Simulation summary

Compound, Space group, Functional, Vzz at the Au nucleus [×10²¹ V/m²], Au-site field-gradient asymmetry parameter, Magnitude of the Au quadrupole coupling constant [MHz], Highest Au NQR frequency [MHz]
orthorhombic AgAu2Ca, "Pmmn, orthorhombic", r²SCAN, 4.27, 0.54, 56.5, 29.6